Computed values

| formula | symmetry | theory | result |
|---|---|---|---|
| Mg$_3$MnRh$_3$ | R-3m | DFT-r2SCAN | 3d-projected local density of states at the Fermi level per eV per manganese atom 0.29; 4d-projected local density of states at the Fermi level per eV per rhodium atom 0.48 |
| AgCuScSe3 | Cmcm | r2SCAN+rVV10 | 4d-projected local density of states at the Fermi level per eV per silver atom 0.22; 3d-projected local density of states at the Fermi level per eV per copper atom 0.56; 3d-projected local density of states at the Fermi level per eV per scandium atom 0.18; 4p-projected local density of states at the Fermi level per eV per selenium atom 0.72 |
| ordered LaZn$_2$In$_{1.5}$Ga$_{0.5}$ | P-4m2 | DFT-r2SCAN | 5d-projected local density of states at the Fermi level per eV per lanthanum atom 0.57; 4f-projected local density of states at the Fermi level per eV per lanthanum atom 0.087; 3d-projected local density of states at the Fermi level per eV per zinc atom 0.010; 5s-projected local density of states at the Fermi level per eV per indium atom 0.027; 5p-projected local density of states at the Fermi level per eV per indium atom 0.31; 4s-projected local density of states at the Fermi level per eV per gallium atom 0.047 |
| InGa$_4$Bi | F-43m | DFT-r2SCAN | 5s-projected local density of states at the Fermi level per eV per indium atom 0.18; 5p-projected local density of states at the Fermi level per eV per indium atom 0.31; 4s-projected local density of states at the Fermi level per eV per gallium atom 0.13; 4p-projected local density of states at the Fermi level per eV per gallium atom 0.31; 6s-projected local density of states at the Fermi level per eV per bismuth atom 0.043; 6p-projected local density of states at the Fermi level per eV per bismuth atom 0.63 |
| Y$_2$CuAl$_3$ | P6$_3$/mmc | DFT-r2SCAN | 4d-projected local density of states at the Fermi level per eV per yttrium atom 0.89; 3d-projected local density of states at the Fermi level per eV per copper atom 0.11; 3p-projected local density of states at the Fermi level per eV per aluminum atom 0.22 |
| Sr$_2$Pt$_3$AuAl$_4$ | P-4m2 | DFT-r2SCAN | 4d-projected local density of states at the Fermi level per eV per strontium atom 0.52; 5d-projected local density of states at the Fermi level per eV per platinum atom 0.26; 5d-projected local density of states at the Fermi level per eV per gold atom 0.10; 3p-projected local density of states at the Fermi level per eV per aluminum atom 0.56 |
| Zr$_5$Au$_3$S | P6$_3$/mcm | DFT-r2SCAN | 4d-projected local density of states at the Fermi level per eV per zirconium atom 1.22; 5d-projected local density of states at the Fermi level per eV per gold atom 0.16; 3p-projected local density of states at the Fermi level per eV per sulfur atom 0.087 |
| ordered ScIn$_{0.5}$Al$_{0.5}$ | Cmmm | DFT-r2SCAN | 3d-projected local density of states at the Fermi level per eV per scandium atom 0.80; 5s-projected local density of states at the Fermi level per eV per indium atom 0.008; 5p-projected local density of states at the Fermi level per eV per indium atom 0.18; 3p-projected local density of states at the Fermi level per eV per aluminum atom 0.21 |
| Ti$_2$Ag$_3$ | P4/nmm | DFT-r2SCAN | 3d-projected local density of states at the Fermi level per eV per titanium atom 0.73; 4d-projected local density of states at the Fermi level per eV per silver atom 0.028 |
| Ni$_7$AlSb$_2$As$_2$ | I4/mmm | DFT-r2SCAN | 3d-projected local density of states at the Fermi level per eV per nickel atom 0.29; 3p-projected local density of states at the Fermi level per eV per aluminum atom 0.099; 5s-projected local density of states at the Fermi level per eV per antimony atom 0.069; 5p-projected local density of states at the Fermi level per eV per antimony atom 0.34; 4s-projected local density of states at the Fermi level per eV per arsenic atom 0.012; 4p-projected local density of states at the Fermi level per eV per arsenic atom 0.28 |
| HfCrZn11 | C2/m | DFT-r2SCAN | 5d-projected local density of states at the Fermi level per eV per hafnium atom 0.87; 3d-projected local density of states at the Fermi level per eV per chromium atom 0.50; 3d-projected local density of states at the Fermi level per eV per zinc atom 0.007 |
| La$_2$Pt$_9$In | Cmmm | DFT-r2SCAN | 5d-projected local density of states at the Fermi level per eV per lanthanum atom 0.33; 4f-projected local density of states at the Fermi level per eV per lanthanum atom 0.053; 5d-projected local density of states at the Fermi level per eV per platinum atom 0.44; 5s-projected local density of states at the Fermi level per eV per indium atom 0.061; 5p-projected local density of states at the Fermi level per eV per indium atom 0.35 |
| Sc$_{16}$O$_{15}$ | R-3m | DFT-r2SCAN | 3d-projected local density of states at the Fermi level per eV per scandium atom 0.82; 2p-projected local density of states at the Fermi level per eV per oxygen atom 0.073 |
| PtZnSb | F-43m | DFT-r2SCAN | 5d-projected local density of states at the Fermi level per eV per platinum atom 0.21; 3d-projected local density of states at the Fermi level per eV per zinc atom 0.012; 5s-projected local density of states at the Fermi level per eV per antimony atom 0.027; 5p-projected local density of states at the Fermi level per eV per antimony atom 0.51 |
| BaIrAs$_2$ | Cmcm | DFT-r2SCAN | 5d-projected local density of states at the Fermi level per eV per barium atom 0.21; 5d-projected local density of states at the Fermi level per eV per iridium atom 0.44; 4s-projected local density of states at the Fermi level per eV per arsenic atom 0.023; 4p-projected local density of states at the Fermi level per eV per arsenic atom 0.30 |
| RuPd2Pt8 | C2/m | DFT-r2SCAN | 4d-projected local density of states at the Fermi level per eV per ruthenium atom 1.52; 4d-projected local density of states at the Fermi level per eV per palladium atom 1.01; 5d-projected local density of states at the Fermi level per eV per platinum atom 1.17 |
| Mg$_2$RhIn | I-4m2 | DFT-r2SCAN | 4d-projected local density of states at the Fermi level per eV per rhodium atom 0.51; 5s-projected local density of states at the Fermi level per eV per indium atom 0.057; 5p-projected local density of states at the Fermi level per eV per indium atom 0.48 |
| PtSnSb | P2$_1$/c | DFT-r2SCAN | 5d-projected local density of states at the Fermi level per eV per platinum atom 0.12; 5s-projected local density of states at the Fermi level per eV per tin atom 0.033; 5p-projected local density of states at the Fermi level per eV per tin atom 0.34; 5s-projected local density of states at the Fermi level per eV per antimony atom 0.024; 5p-projected local density of states at the Fermi level per eV per antimony atom 0.39 |
| Sr$_3$Ag$_4$In$_7$ | C2/m | DFT-r2SCAN | 4d-projected local density of states at the Fermi level per eV per strontium atom 0.53; 4d-projected local density of states at the Fermi level per eV per silver atom 0.050; 5s-projected local density of states at the Fermi level per eV per indium atom 0.067; 5p-projected local density of states at the Fermi level per eV per indium atom 0.46 |
| PtSnP | P21/c | DFT-r2SCAN | 5d-projected local density of states at the Fermi level per eV per platinum atom 0.022; 5s-projected local density of states at the Fermi level per eV per tin atom 0.003; 5p-projected local density of states at the Fermi level per eV per tin atom 0.015; 3p-projected local density of states at the Fermi level per eV per phosphorus atom 0.030 |
| FeNi$_2$Au | I4/mmm | DFT-r2SCAN | 3d-projected local density of states at the Fermi level per eV per iron atom 0.44; 3d-projected local density of states at the Fermi level per eV per nickel atom 0.51; 5d-projected local density of states at the Fermi level per eV per gold atom 0.13 |
| Ti$_5$VRu$_6$ | Immm | DFT-r2SCAN | 3d-projected local density of states at the Fermi level per eV per titanium atom 0.29; 3d-projected local density of states at the Fermi level per eV per vanadium atom 0.95; 4d-projected local density of states at the Fermi level per eV per ruthenium atom 0.16 |
| IrPd$_5$ | P-6m2 | DFT-r2SCAN | 5d-projected local density of states at the Fermi level per eV per iridium atom 1.29; 4d-projected local density of states at the Fermi level per eV per palladium atom 1.16 |
| La3Ti2O7 | Fmmm | r2SCAN+U | 5d-projected local density of states at the Fermi level per eV per lanthanum atom 0.24; 4f-projected local density of states at the Fermi level per eV per lanthanum atom 0.16; 3d-projected local density of states at the Fermi level per eV per titanium atom 0.49; 2p-projected local density of states at the Fermi level per eV per oxygen atom 0.014 |